Simulation summary

Calculations on nitrogen-site sulfur (next to 1 In, 3 Sc and 2 Y) in YSc2InN4 [I-4m2] (1 out of 16) with DFT (r2SCAN) yield a substitution energy of 1.36 eV.

Calculations on Fe substituting for Mn in MnZnS2 [P4/mmm] (1 in 8) with SevenNet-l3i5 (machine-learned potential) yield a substitution energy of 1.03 eV.

Calculations on yttrium-site zirconium in YRu3B2 [Cmmm] ((10-10)-oriented, in-plane biaxial strain of -1.6%, 1 of 6 sites doped) with DFT (LDA) yield a substitution energy of 0.02 eV.

Calculations on oxygen-site chlorine (site 1 of 2) in LuIn2GaO6 [R3] (1 out of 24) with DFT (PBE) (remark: doubtful) yield a substitution energy of 3.22 eV.

With DFT (PBEsol), we obtain for tin-site bismuth (8-fold site) in Sn2Ge2SeTe3 [Pm] (1 out of 8) (remark: doubtful: it includes the strain energy of another functional's geometry) a substitution energy of 0.58 eV.

Calculations on Al substituting for Ga in spinel CdGa2O4 [Fd-3m] (1 in 8) with DFT (PBE) yield a substitution energy of -2.78 eV.

With DFT (LDA), we obtain for sulfur-site tellurium in ZrS [P4/nmm] (1 out of 16) a substitution energy of 2.45 eV.

With DFT (PBE), we obtain for iron-site nickel in BaFeF4 [Cmc2_1] (1 out of 4) a substitution energy of 0.47 eV.

Calculations on molybdenum-site vanadium (site 2 of 3) in TaMoN2 [P3] (1 out of 9) with DFT (r2SCAN) yield a substitution energy of -1.97 eV.

Calculations on gallium-site cadmium (site 2 of 2) in Sc2InGa2N5 [R3m] (1 out of 8) with DFT (r2SCAN) yield a substitution energy of 2.93 eV.

Calculations on titanium-site niobium in TiSiO4 [C2] (1 out of 6) with DFT (r2SCAN) (remark: doubtful: it includes the strain energy of another functional's geometry) yield a substitution energy of 2.68 eV.

With DFT (LDA), we obtain for selenium-site antimony (site 1 of 3) in HfSnSSe3 [P3m1] (1 out of 12) (remark: doubtful: it includes the strain energy of another functional's geometry) a substitution energy of 2.24 eV.

Calculations on nitrogen-site sulfur (site 1 of 2) in β-Si3N4 [P6_3/m] (1 out of 16) with PBEsol+D3(BJ) (remark: doubtful: it includes the strain energy of another functional's geometry) yield a substitution energy of 4.76 eV.

With MACE-MPA-0 (machine-learned potential), we obtain for hafnium-site titanium in C15 HfZn2 [Fd-3m] (1 out of 8) a substitution energy of 0.05 eV.

With DFT (PBEsol), we obtain for zirconium-site scandium in Zr4H7O [P-43m] (1 out of 8) (remark: doubtful: it includes the strain energy of another functional's geometry) a substitution energy of -0.66 eV.

With DFT (PBE), we obtain for oxygen-site nitrogen (3-fold site) in MgTiO3 [C2/m] (1 out of 18) (remark: doubtful: it includes the strain energy of another functional's geometry) a substitution energy of 5.08 eV.

Calculations on indium-site aluminum (site 2 of 4) in In4TeSe2S [P3m1] (1 out of 16) with PBE+D3(BJ) yield a substitution energy of -0.30 eV.

Calculations on zirconium-site tantalum in Ba2ZrTiO6 [Fm-3m] (1 out of 4) with DFT (PBE) (remark: doubtful) yield a substitution energy of 1.52 eV.

With DFT (r2SCAN), we obtain for Fe substituting for Ni in NiAl [R-3m] (under +1.6% of biaxial strain in the (0001) plane ({111} on the underlying cubic axes), 1 in 16) a substitution energy of 0.77 eV.

With DFT (r2SCAN), we obtain for hafnium-site tantalum (next to 4 Al, 6 Hf and 2 Zr) in Hf2ZrAl [Pmm2] (1 out of 16) a substitution energy of 0.36 eV.

Calculations on selenium-site tellurium in 1T-PtSe2 (1 out of 18) with PBE+D3(BJ) yield a substitution energy of 0.12 eV.

With DFT (r2SCAN), we obtain for Se substituting for As (next to 3 Al and 1 Ga) in Ga2AlAs2Sb [P3m1] (1 in 8) (remark: doubtful) a substitution energy of 0.46 eV.

Calculations on indium-site cadmium (site 1 of 2) in In2Ga2AlAs5 [Cm] (1 out of 6) with PET-MAD-S 1.6 (machine-learned potential) yield a substitution energy of 0.75 eV.

Calculations on selenium-site phosphorus (4-fold site) in Ti3Se4 [P6_3/m] (1 out of 16) with DFT (PBEsol) yield a substitution energy of 0.89 eV.

Calculations on indium-site lead (site 2 of 3) in In3Al2AsSb4 [Cm] (1 out of 9) with DFT (PBE) (remark: doubtful) yield a substitution energy of 0.75 eV.

With DFT (PBEsol), we obtain for tantalum-site vanadium (3-fold site) in Ta2Nb2C3 [R3m] (1 out of 8) a substitution energy of 0.37 eV.

With MACE-MPA-0 (machine-learned potential), we obtain for Sn substituting for Ga (site 1 of 3) in Ga3AlO6 [R3] (1 in 12) a substitution energy of 1.38 eV.

Calculations on phosphorus-site tellurium in InB2P2As [I-4m2] (1 out of 10) with WC (remark: doubtful: it includes the strain energy of another functional's geometry) yield a substitution energy of 1.87 eV.

With SevenNet-0+D3(BJ) (machine-learned potential), we obtain for sulfur-site fluorine (next to 3 Hf) in HfSnS2Se2 [P3m1] (1 out of 8) a substitution energy of -1.71 eV.

With MACE-MPA-0 (machine-learned potential), we obtain for chlorine-site sulfur in Ac2O2BrCl [P4mm] (1 out of 4) a substitution energy of 1.97 eV.

Calculations on Al substituting for Zn (site 1 of 3) in Cd3Zn3S5Te [P3m1] (1 in 9) with DFT (PBEsol) yield a substitution energy of 0.54 eV.

Calculations on magnesium-site indium in C15b CaMgNi4 (1 out of 4) with LAK (remark: doubtful: it includes the strain energy of another functional's geometry) yield a substitution energy of -0.17 eV.